When the aqueous cleavage of the Si-Si bond of Si(BH3⁻)(SiH3)(OH)-SiH3 (a cluster model of silicon with boron) by water (3 additional explicit water molecules, pure water, direct pathway without an adduct) is calculated with ωB97M-V/SMD//B3LYP-D4 (remark: this method missed its lab check; the change with temperature is unreliable), the ΔG‡(80 °C, largest rise from reactants or any earlier minimum) is 119.1 kJ mol⁻¹, the common logarithm of the transition-state theory (TST) rate per bond per second in pure water at 80 °C is -4.7, the ΔG‡(160 °C, largest rise from reactants or any earlier minimum) is 132.1 kJ mol⁻¹ and the common logarithm of the transition-state theory (TST) rate per bond per second in pure water at 160 °C is -3.0.
We ran rev-vdW-DF2 on the surface reaction OH(ads) → H(ads) + O(ads) on Ru(10$\bar{1}$1) and found that its length of the breaking O-H bond in the transition state is 1.35 Å, its TS imaginary mode frequency with a frozen slab (absolute value) is 1349 cm-1, its net Bader charge on the adsorbate in the activated complex is -0.70 e and its zero-point energy correction to the forward activation energy is -0.18 eV.
We ran r2SCAN+rVV10 on Lu/Nb co-substituted ZrO$_2$ (monoclinic, P21/c) with cation fractions of 6.25% and 6.25%, respectively (σ = 0, single SQS configuration, Zr$_{28}$Lu$_2$Nb$_2$O$_{64}$) and found that its volumetric mass density is 6.103 g/cm^3 and its effective polar phonon frequency is 342 cm-1.
We ran ωB97M-V/C-PCM//B3LYP-D4 with no outer waters on the binding of neutral C₃H₄O₄ to [NbO(OH)₃(H₂O)₂] in water yielding [NbO(C₃H₂O₄)(OH)(H₂O)₂] and 2 H₂O (ligand, in any protonation state: malonate) (remark: not checked against measurements, and ωB97M-V/SMD's mean absolute error on binding constants is 8.1 log units) and found that its base-10 logarithm of the equilibrium constant at 25 °C is 2.7.
When the gas-phase dissociative ionization e⁻ + PdCp(NH2) → PdCp⁺ + NH2 + 2 e⁻ is calculated with r2SCAN-D4//ωB97X-D3(BJ) (remark: not checked against measurements), the E$_{th}$ (thermochemical, 0 K) is 9.19 eV.
When the reaction Si-CH3 + CH3OH → Si-OCH3 + CH4 of one molecule with one Si-CH3 bond in amorphous carbon-doped silicon oxide (SiCOH) with a methyl/Si molar ratio of two thirds (represented by Si$_{27}$C$_{18}$O$_{45}$H$_{54}$) (unreacted molecule beside one 1.83 Å bond chosen for a low-energy saddle point, where the attacked Si has 3 O and 1 C neighbours and the leaving C has 3 H and 1 Si, its other bonds lying at 111°, 111° and 111° to this one) is calculated with r2SCAN+rVV10 (remark: the glass is a bond-switching model), the distance between the attacked Si and the leaving C is 1.83 Å, the distance from the molecule-derived O to the attacked Si site is 4.34 Å, the separation between the incoming molecule's O and the transferred H is 0.97 Å and the leaving C–transferred H separation is 4.11 Å.
We ran r2SCAN-D4//ωB97X-D3(BJ) on the reactant complex of the gas-phase reaction Hf(CH3)2Cp2 + Si(O)(OSiH3)3 → Hf(CH2)(CH3)Cp2 + Si(OH)(OSiH3)3 (doublet; second reactant: a molecular model of a non-bridging oxygen, which is an Si-O radical; surface modeled: silica) (remark: not checked against measurements) and found that its ΔH_298 with respect to the isolated reactants is -57.1 kJ mol⁻¹.
When gaseous Se(SH)2 (name: bis(sulfanyl)selenium) is calculated with binary-encounter-Bethe (BEB) theory on Hartree-Fock orbitals with an ωB97M-V threshold (remark: not checked against measurements), the total electron-impact ionization cross section at 70 eV is 12.0 Å², the total electron-impact ionization cross section at 100 eV is 11.1 Å², the total electron-impact ionization cross section at 200 eV is 8.24 Å², the total electron-impact ionization cross section at 500 eV is 4.58 Å² and the total electron-impact ionization cross section at 1000 eV is 2.71 Å².
We ran rev-vdW-DF2 on the reaction Al(CH3)* → Al* + CH3* on Al/Ni-terminated NiAl(110) and found that its length of the breaking Al-C bond in the transition state is 3.02 Å, its TS imaginary mode frequency with a frozen slab (absolute value) is 65 cm-1, its net Bader charge on the adsorbate in the activated complex is 0.06 e and its zero-point energy correction to the forward activation energy is -0.04 eV.
When a surface Ti atom (bonded to 8 Si, and to O of the adsorbate; level with the adsorbate-free surface's top heavy atom; one of 2 alike) beside intact adsorbed hexafluoroacetylacetone (enol) on bare C54-TiSi2(001) (coverage 0.64 per nm²) is calculated with r2SCAN ΔSCF on r2SCAN+rVV10 geometries (remark: its lab check passed, but had no case like this; the thin slab distorts; the surface is metastable, as it has a lower form), the Ti 2p3/2 CLS relative to the substrate component is 0.64 eV, the initial-state contribution to the Ti 2p3/2 core-level shift relative to the substrate peak is 0.97 eV and the Ti 2p3/2 final-state shift vs. the substrate line is -0.33 eV.
We ran rev-vdW-DF2 on Ga_S point defect in suspended monolayer 2H-WS$_2$ (remark: a lower bound, as the guest's own compounds aren't counted; not checked against measurements) and found that its ΔH$_f$(q = 0), W-rich, Ga referenced to its elemental solid is 2.17 eV and its ΔH$_f$(q = 0), S-rich, Ga referenced to its elemental solid is 3.42 eV.
We ran HSE06-D3(BJ)//r2SCAN+rVV10 on the reaction Ru(tmm)(CO)3 → Ru(tmm)(CO)2* + CO (Ru(tmm)(CO)3 = tricarbonyl(trimethylenemethane)ruthenium) on amorphous Si3N4 with 4.3 F and 4.3 NH per nm² (1.16 nm² cell) (remark: not checked against measurements; its edge-sharing tetrahedra may be unusually reactive; one patch of a glass that a learned potential made; the slab has a lower form) and found that its adsorbed-product state energy with respect to the isolated reactants is 0.51 eV, its overall energy change of reaction from isolated reactants to isolated products is 0.72 eV and its energy required to desorb the gaseous product is 0.21 eV.
We ran LAK on r2SCAN geometries on a Zn atom (bonded to 5 O; 2.81 Å from the defect) at interstitial H (charge +1; as a hydroxyl; nearest metals In at 2.4 Å, In at 2.8 Å, Zn at 2.8 Å, In at 2.8 Å and In at 2.9 Å) in In-Ga-Zn oxide (amorphous, 3:1:1 metal atomic ratio) (remark: such values missed their lab check; a learned potential made the glass) and found that its QCC C_Q for Zn-67 is 26.0 MHz.
When the reaction Al(N(CH3)2)3Cl* → Al(N(CH3)2)3* + Cl* on Al-terminated Al3Ti(110) is calculated with optB88-vdW//rev-vdW-DF2 (remark: this method puts whole depositions too far uphill), the reaction energy for separately adsorbed reactants and products is -0.06 eV.
When the sublimation 1/2 Al2(OtBu)6(s) → AlC12H27O3(g) (molecular crystal, space group P-1, 1 formula unit per primitive cell, hypothetical packing copied from the In analogue, an ordered model of a disordered crystal) is calculated with rev-vdW-DF2 (remark: this method missed its lab check on differences between like compounds; this functional's sublimation energies depend on the pseudopotentials), the ΔE$_{sub}$ (static, no vibrations) is 203.8 kJ mol⁻¹ and the ΔH$_{sub}$(298 K) is 199.5 kJ mol⁻¹.
We ran r2SCAN+rVV10 on the etch step HF(g) → F (on 1 Al) + H (on 1 O) (HF splitting its H-F bond, starting over Al and O) on bare (1$\bar{1}$02) surface of α-Al$_2$O$_3$ (A$_{cell}$ = 1.22 nm²) and found that its energy of the highest occupied state of the initial slab, referenced to vacuum is -6.57 eV, its vacuum-aligned LUMO level of the starting slab is -1.81 eV and its outward supercell dipole with surface-bound products minus that of the starting surface is -0.19 e Å.
When In_i in amorphous Al$_2$O$_3$ (q = +1, mean over supercells) is calculated with r2SCAN+rVV10 on r2SCAN geometries (remark: not checked against measurements; a learned potential made the glass; a lower path may be missing), the barrier to diffuse 10 Å from its lowest-energy site is 4.17 eV.
We ran harmonic transition-state theory on rev-vdW-DF2 on the F-transfer step from adsorbed SiH$_3$F to the W(110) surface, SiH$_3$F* → SiH$_3$* + F* (remark: this method missed its lab check on barriers; it probably has a faster way to split) and found that its log10 of the forward rate constant in s⁻¹ at 200 °C is 5.9, its log10 of the forward rate constant in s⁻¹ at 300 °C is 7.1, its log10 of the forward rate constant in s⁻¹ at 400 °C is 7.9, its log10(k$_{rev}$/s⁻¹) at 300 °C, per site at unit coverages is 9.5 and its log10 of the probability of reaction per surface impingement from the gas at 300 °C is 0.0.
We ran HSE06-D3(BJ)//r2SCAN+rVV10 on the reaction O-H* + HfCpCl3 → O-Hf(C5H5)Cl2* + HCl (HfCpCl3 = trichloro(cyclopentadienyl)hafnium) on amorphous TiO2 with 4.1 OH per nm² (1.46 nm² cell) (remark: r2SCAN+rVV10 missed its lab check on barriers; one patch of a glass that a learned potential made) and found that its activation barrier relative to the adsorbed state is 0.68 eV and its ΔE$_{TS}$ (vs. separated reactants) is -1.34 eV.
When the gas-phase reaction WOF2 → WOF + F is calculated with a collision-limit estimate on PBE0-D3(BJ) with Lindemann falloff (remark: not checked against measurements; the products need a change of spin), the log10(k$_{max}$ / s⁻¹) at 300 °C in 100 Pa N$_2$, with k$_{max}$ an upper bound on the rate constant is -37.0.
When one CO molecule on free-standing graphene with a six-atom hole (one ring) whose 6 rim atoms each carry one H is calculated with RPBE-D3(0) on r2SCAN+rVV10 geometries (remark: r2SCAN+rVV10 missed its lab check on the few such cases measured), the physisorption energy (negative if bound) is -0.198 eV.
When monoclinic (P21/c) ZrO2 with Y on 6.25% of the cation sites, Ge on 3.12% of the cation sites and compensating vacancies on 1.56% of the O sites (stress-free, one quasi-random Zr29Y2GeO63 cell) is calculated with LDA (remark: not checked against measurements), the energy relative to the polar orthorhombic Pca2_1 phase is -23.3 meV per formula unit.
When gaseous YCl3(OMe2) (name: trichloro(dimethyl ether)yttrium) is calculated with ωB97M-V//ωB97X-D3(BJ), the yttrium 4d content of the orbital containing the added electron in the relaxed negative ion is 36 %, the yttrium 5s content of the orbital containing the added electron in the relaxed negative ion is 34 %, the proportion of the added electron's orbital lying outside the occupied shells of the free atoms at the optimized anion geometry is 23 % and the root-mean-square (RMS) radius of the orbital occupied by the extra electron in the geometry-optimized anion is 2.3 Å.
We ran r²SCAN on an O atom (bonded to 1 In and 2 Ga at 1.83 to 2.22 Å) in amorphous InGaZnO4 of low density (5.53 g/cm³) (defect-free, quenched sample 3) (remark: such values missed their lab check; a learned potential made the glass) and found that its ¹⁷O quadrupolar coupling constant C_Q is 4.62 MHz and its η$_Q$ is 0.36.